First-principles data

Task: estimate the transition-state theory on HSE06-D3(BJ)//r²SCAN+rVV10 result for the reaction O-H* + Ru(PhEt)(Et-chd) → O-Ru(PhEt)(Et-chd·H)* (Ru(PhEt)(Et-chd) = (1-ethyl-1,4-cyclohexadiene)(ethylbenzene)ruthenium) at a full inhibitor layer of trimethoxy(propyl)silane (bound by Si(nPr)(OMe)3 + H* → SiC5H13O2* + CH4O; 2.8 per nm²) on amorphous SiO2 with 4.1 OH per nm² (1.45 nm² cell, gas at 10 Pa) (remark: not checked against measurements; a structure isn't fully relaxed; crowded by its periodic images; from a constrained structure, not a true saddle; one patch of a glass that a learned potential made; the slab has a lower form; with estimated vibrations).
Answer: log10 of the surface reaction rate constant relative to the adsorbed state, k in s⁻¹, T = 250 °C -48.4